Computed values

1. O in place of one N atom 4.3 Å below the TiN(100) surface: r2SCAN+rVV10 on rescaled rev-vdW-DF2 geometries (remark: the same calculation in rev-vdW-DF2 missed its lab check on pure metals; run without spin, though it may be magnetic) substitution energy (O taken from gaseous H2O minus H2, N returned to gaseous NH3 minus 3/2 H2) -0.08 eV
2. gaseous Mo(NtBu)(NMe2), name: (tert-butylimido)(dimethylamido)molybdenum: ωB97M-V//ωB97X-D3(BJ) (remark: a ground state's spin is unsure) change in the cation's energy on relaxing from the neutral's geometry -0.70 eV
3. MoF₆ adsorbed on the hydroxylated (1̄11) surface of monoclinic HfO₂ carrying 2.3 terminal OH, 2.3 bridging OH and 2.3 H₂O per nm², molecular adsorption, coverage 0.76 nm⁻²: RPA@PBEsol//r2SCAN+rVV10 (remark: not checked against measurements; a bond of the surface opens) adsorption energy (negative if bound) -2.28 eV
4. reaction CH₂CC* → CH₂* + C2* on Si-terminated MnP-type RhSi(011) (axes b < a < c): optB88-vdW//rev-vdW-DF2 (remark: not checked against measurements) reaction energy (each species adsorbed separately) 0.65 eV
5. a-Si₃N₄ surface bearing 4.3 NH₂ groups and 4.3 NH groups per nm², reaction [C4H10N]H* + RuO4 → [C4H10N]ORuO2(OH)* at a full inhibitor layer of butylamine (bound by BuNH2 → C4H11N*; 1.7 per nm²), less one molecule per cell,, slab cell with a surface area of 1.16 nm²: rev-vdW-DF2//r2SCAN+rVV10 (remark: not checked against measurements; a higher saddle may lie on the way; a lower path may exist; an unconfirmed saddle; its edge-sharing tetrahedra may be unusually reactive; one patch of a glass that a learned potential made; the slab has a lower form) transition-state energy (relative to the separated reactants) 0.16 eV
6. 2H-aluminium nitride, point defect P(Al), global-minimum configuration found for each charge state: HSE06 hybrid DFT (remark: not checked against measurements) change in formation energy at a hydrostatic volume change of -1.5% (charge 0) 69 meV, change in formation energy at a hydrostatic volume change of +1.5% (charge 0) -72 meV, change in formation energy at -2% biaxial strain in the (001) plane (charge 0) -210 meV, change in formation energy at +2% biaxial strain in the (001) plane (charge 0) 178 meV, change in formation energy at -1% strain under uniaxial stress along [100] in the most favourable orientation (charge 0) -36 meV, change in formation energy at +1% strain under uniaxial stress along [100] in the most favourable orientation (charge 0) 31 meV
7. the gas-phase dissociative electron attachment e⁻ + S(OH)(OEt) → S(OH) + OEt⁻: CCSD(T)//ωB97X-D3(BJ) (remark: not checked against measurements) thermochemical threshold energy at 0 K 1.12 eV
8. SiO₂ (amorphous, 4.1 surface OH per nm²), C atom (in C7H11HfN; bonded to 3 H and N; one of 2 alike) of the adsorbed product of the step O-H* + O-Hf(C5H5)(NMe2)2* → (O)2Hf(C5H5)(NMe2)* + HNMe2 (earlier: HfCp(NMe2)3 binds at O-H and loses NMe2 as HNMe2), surface coverage 0.69 nm⁻²: HSE06 ΔSCF on r2SCAN+rVV10 geometries (remark: its lab check passed, but had no case like this; one small patch, and a learned potential made the glass; the surface is metastable, as it has a lower form; the product may have lower forms) core-level C 1s binding energy (from the vacuum level of the adsorbate-free surface, calibrated to one measured line) 291.29 eV
9. transition state for H diffusion into Nb(110), H coverage 1.6 atoms/nm², between the most stable subsurface sites at depths of up to 2.15 Å and 2.15–4.3 Å: rev-vdW-DF2 height of H above the clean surface's top atoms -2.22 Å, distance from H to the nearest Nb 1.84 Å, Bader charge of H -0.60 e
10. cubic rhodium aluminide in Pm3̄m, #221, Ge substituting for Al at the (110) antiphase boundary, R = 1/2[11̄1], after in-plane sliding away from the ideal structure: r2SCAN meta-GGA Bader charge of Ge (on the site nearest the fault plane) 0.25 e, distance from Ge to its nearest atom (on the site nearest the fault plane) 2.517 Å, Bader charge of Ge (far from the fault) 0.38 e, distance from Ge to its nearest atom (far from the fault) 2.56 Å, relaxation volume (far from the fault) 1.3 Å³
11. near-interface V_Ge in a SiO₂/Si₀.₇₅Ge₀.₂₅(001) stack (Si₀.₇₅Ge₀.₂₅ strained to the Si lattice), 6.3 Å deep in Si₀.₇₅Ge₀.₂₅ from interface 1, site coordinated by 1 Ge and 3 Si: TASK (remark: one site in one model; the same calculation in HSE06 missed its lab check) transition level above valence band of Si0.75Ge0.25 (0/-1) 0.14 eV
12. Si(110) covered with hydrogen except at the reacting site, band of the bend of SiH bonded to three Si (4 modes per cell) at the reacting site before the step Cl* + H* → HCl(g) (at two bonded surface atoms (Ge-Cl and Ge-H)), A_cell = 1.3 nm²: rev-vdW-DF2 (remark: not checked against measurements) infrared intensity (per cell, field normal to the surface) 1.7 km/mol
13. an isolated pair of neutral Li and Si atoms, lowest electronic state found, relative to the separate atoms: scalar-relativistic MP2 (remark: not checked against measurements) interaction energy (2 Å apart) -1.386 eV
14. cubic elemental thallium in Fm3̄m, #225, r²SCAN geometry: r2SCAN meta-GGA (remark: the lattice has imaginary phonons at 295 K in one or more functionals) product ρλ of resistivity and mean free path (constant mean free path) 8.11 ×10⁻¹⁶ Ω m²
15. cubic RbBi₂ in Fd3̄m, #227, r²SCAN geometry: r2SCAN + spin-orbit coupling + Boltzmann transport with a constant mean free path (remark: the same calculation in r2SCAN missed its lab check; without dispersion, so weakly bound layers or chains may lie too far apart) ordinary weak-field Hall coefficient at 295 K (negative if electron-like) -3.23 ×10⁻¹⁰ m³/C
16. single Ru atom on unsupported graphene with one V_C point defect, TS for passing through the sheet: r2SCAN+rVV10 (remark: the spin state depends on the k-mesh) Hirshfeld moment of Ru 0.76 μB, net spin moment 0.96 μB
17. Σ5 (310)[001] symmetric tilt grain boundary in fcc Ag, 0 K tensile test along the boundary normal without Poisson contraction, 40-site bicrystal, smallest width 4.1 Å, boundary separation 13 Å, cutoff energy 450 eV, strain referenced to the pristine bicrystal length, tensile positive: RPBE (remark: not fully relaxed) normal stress (at 13.5% strain) 4.1 GPa, normal stress (at 15% strain) 4.1 GPa
18. gas-phase reaction SnMe3(OMe) → SnMe2(OMe) + Me: ωB97M(2)//PBE0-D3(BJ) bond dissociation enthalpy at 298 K 293.1 kJ/mol
19. monoclinic indium gallium zinc oxide in P2/m, #10, nearest-neighbor Oᵢ–Hᵢ pair, ordered-cation model, N↑ − N↓ equivalent to 0 μB at q = +1 and 1 μB at q = 0, q = +1 not in its lowest-energy configuration but a metastable one: HSE06 hybrid DFT (remark: one charge is never the lowest (negative U)) mass-weighted displacement ΔQ between the charge states (+1/0) 9.80 amu^½ Å, largest displacement of an atom between the charge states (+1/0) 1.34 Å
20. gas-phase dissociative electron attachment e⁻ + WF5(OEt) → WF5⁻ + OEt: ωB97M-V//ωB97X-D3(BJ) (remark: not checked against measurements; a structure keeps a stray imaginary mode) thermochemical threshold energy at 0 K 1.38 eV
21. corundum (aluminum(III) oxide), palladium diffusing interstitially, path: the lowest for long-range travel within one plane, charge 0: HSE06 hybrid DFT (remark: not checked against measurements) lowest principal value of the saddle's elastic dipole less the ground state's orientation average (positive if it expands the crystal) -0.8 eV, middle principal value of the saddle's elastic dipole less the ground state's orientation average (positive if it expands the crystal) 5.3 eV, highest principal value of the saddle's elastic dipole less the ground state's orientation average (positive if it expands the crystal) 16.8 eV
22. electron-induced loss of a singly charged oxygen cation from gas-phase OsO₃F leaving neutral OsO₂F and 2 free electrons: CCSD(T)//ωB97X-D3(BJ) (remark: not checked against measurements; some of this molecule's thresholds have a large triples correction) thermochemical threshold energy at 0 K 17.28 eV
23. gas-phase dissociative ionization e⁻ + SnH2Me2 → SnH2Me⁺ + CH3 + 2 e⁻: CCSD(T)//ωB97X-D3(BJ) (remark: not checked against measurements) thermochemical threshold energy at 0 K 10.09 eV
24. gaseous GeH2(CF3), name: dihydrido(trifluoromethyl)germanium: ωB97M-V without VV10//ωB97X-D3(BJ) (remark: not checked against measurements) mean static electronic polarizability 7.40 Å³